Computed values

formula, symmetry, case, functional, remark, result
Ag2ScGaSe4, I-4, -, PBE0, -, calculated lowest direct bandgap 3.170 eV; Hill shear modulus 12.92 GPa; Hill-averaged Young's modulus 35.79 GPa; single-crystal elastic constant C11 62.02 GPa; single-crystal elastic constant C12 45.40 GPa; single-crystal elastic constant C13 46.82 GPa
9R-BaSiO3, -, -, AM05, -, average volume per atom 11.8 Å3/atom
Zr3As4 (zirconium arsenide), I-43d, -, PBEsol, -, lowest ω_opt(Γ) (< 0 if imaginary) 102.6 cm⁻¹
CdIrF6 (cadmium iridium fluoride), R-3, -, HISS, -, lowest ω_opt(Γ) (< 0 if imaginary) -113.8 cm⁻¹
Cs2PdH2 (cesium palladium hydride), I4/mmm, -, HSE06, -, lattice parameter a 4.544 angstrom; c-axis lattice parameter 13.49 angstrom; density 4.461 g/cm³; mean nearest-neighbour distance 2.297 angstrom; mean interatomic distance between palladium and its 2 nearest neighbouring atoms 1.697 angstrom
AlGaV2O8 (aluminum gallium vanadium oxide), C2/m, -, r2SCAN, -, average volume per atom 11.1 Å3/atom
VBiO5, C2/c, -, LDA+U, -, average volume per atom 15.3 Å3/atom
BeZn5SSe5, Pm, P = 1.5 GPa, HSE06, -, calculated Eg 2.84 eV
SbAsN6, R3, +1% [11-20] uniaxial strain, r2SCAN, doubtful, average high-frequency dielectric constant 8.948; zero-frequency electronic refractive index (directional average) 2.991
KNa2AuO2 (potassium sodium gold oxide), Pnnm, -, r2SCAN, -, calculated Eg 2.56 eV
Pb4Te2BrCl3, Cm, -, r2SCAN+rVV10, -, density 6.458 g/cm³; mean nearest-neighbour distance 2.993 angstrom; lattice parameter a 18.91 angstrom; b-axis lattice constant 4.487 angstrom; c-axis lattice parameter 7.770 angstrom; conventional-cell β 97.86 degrees
MgSnN2 (magnesium tin nitride), I-42d, -, PBEsol, -, single-crystal elastic constant C33 173.0 GPa; single-crystal elastic constant C44 95.88 GPa; Poisson's ratio (Voigt–Reuss–Hill average) 0.301; isotropic aggregate VP 6.390 km/s; polycrystalline transverse sound velocity 3.411 km/s; θD from the mean sound velocity 471.3 K
intermetallic Hf2Sn, P63/mmc, -, r2SCAN+SOC, -, formation energy -0.32 eV per atom
Rb2TlInO4 (rubidium thallium indium oxide), P2/m, -2% equibiaxial strain in (010), HSE06, -, calculated Eg 2.51 eV
Ag2InAlTe2Se2, P1, -, MACE-MPA-0 (machine-learned potential), -, formation energy -0.45 eV per atom
Ga2BP3, I-4m2, -, mBJ, -, me* 0.42 m0
MgZn5Se6, Pmm2, -, r2SCAN, -, density 4.899 g/cm³; mean nearest-neighbour distance 2.462 angstrom; lattice parameter a 4.035 angstrom; b-axis lattice constant 12.13 angstrom; c-axis lattice parameter 5.711 angstrom; average distance from the Se site to its 4 nearest neighbors 2.474 angstrom
intermetallic HfAuIn, F-43m, -, PBEsol, -, hole eff. mass (directional harmonic avg.) 0.539 m0; Hill shear modulus 57.92 GPa; Hill-averaged Young's modulus 150.7 GPa; single-crystal elastic constant C11 185.8 GPa; single-crystal elastic constant C12 96.62 GPa
intermetallic La2AuCu, P4/mmm, -, PBEsol, -, lowest ω_opt(Γ) (< 0 if imaginary) 63.53 cm⁻¹
Sr3Fe2O5 (strontium iron oxide), Immm, P = 6 GPa, r2SCAN, -, maximum first-shell bond length around iron 1.958 angstrom; relative volume change -5.471 %
ScInS3 (scandium indium sulfide), P21/m, +1.5% [010] uniaxial strain, rVV10, without LO-TO splitting, top zone-centre optical mode 354 cm⁻¹
CaMgPH, R-3m, "+2% equibiaxial strain in (11-20), other strain components zero", r2SCAN, -, lowest ω_opt(Γ) (< 0 if imaginary) 113.7 cm⁻¹
Ca5TeSe4, Immm, at 1.5 GPa, PBEsol, -, lowest ω_opt(Γ) (< 0 if imaginary) 65.46 cm⁻¹; average high-frequency dielectric constant 6.180; zero-frequency electronic refractive index (directional average) 2.486
InAl3Sb4 (indium aluminum antimonide), P3m1, +3% equibiaxial strain in (11-20), HSE06, -, average volume per atom 32.0 Å3/atom